When the zirconium-hafnium pair (Zr<sub>Al</sub>–Hf<sub>Al</sub>) in w-aluminum nitride (charge 0, spin 1, about Cs symmetry, nucleus: Al with 4 N at 1.86 to 1.90 Å, 3.2 Å from the atom with the most spin, mean of 2 alike) is calculated with HSE06 hybrid DFT (remark: the ground state is unsure; the isotropic part lacks core polarization), the a<sub>iso</sub>(²⁷Al) is 2.89 MHz and the ²⁷Al anisotropic hyperfine constant b (A∥ = a + 2b) is 0.41 MHz.